Computed values

At the r2SCAN+U level, CuMg4Ni2O8 (No. 2) shows a largest atomic magnetic moment of 1.69 Bohr magnetons, a magnetic polarization J of 0.00 T and an energy by which FM order is favored over the best competing order of -6 meV per magnetic atom.